DFT results

Q: What does r2SCAN on r2SCAN+rVV10 geometries give for a Cl atom (bonded to Mo; one of 2 alike) of intact adsorbed MoO2Cl2 on (3OH + H₂O)/AlN(0001) with one adsorbate on each top-layer Al (adsorbed at a surface density of 1.00 × 10¹⁴ per cm²) (remark: the slab has an unscreened polarization field; the surface is metastable, as it has a lower form)?
A: The Q_Bader of Cl (ground state) is -0.48 e and the spread of the Cl 2p3/2 initial-state shifts across like atoms (highest minus lowest) is 0.15 eV.

Q: What does r2SCAN on r2SCAN+rVV10 geometries give for a Cl atom (bonded to W; accepting an H bond from O; one of 2 alike) of intact adsorbed WCl6 on hydroxylated m-HfO₂(1̄11) with terminal and bridging OH coverages of 2.3 and 2.3 nm⁻² (adsorbed at a surface density of 0.76 × 10¹⁴ per cm²) (remark: at best metastable, as a reacted form is lower; a bond of the surface opens; less sure, as electrons probably drifted into a level that the hole pulls down)?
A: The Bader charge on Cl in the core-hole state, including the charge of the hole is 0.09 e and the ΔN_Bader of the adsorbate (core-hole state minus ground state, overestimates charge transfer) is 0.24.

Task: estimate the r2SCAN on r2SCAN+rVV10 geometries result for a Cl atom (bonded to Al; accepting an H bond from O; one of 2 alike) of intact adsorbed AlCl3 on α-quartz SiO2(10-10) with 7.6 vicinal silanols per nm² (coverage 0.76 per nm²).
Answer: Q_Bader of Cl (ground state) -0.79 e, Bader charge on Cl in the core-hole state, including the charge of the hole 0.03 e and ΔN_Bader of the adsorbate (core-hole state minus ground state, overestimates charge transfer) 0.09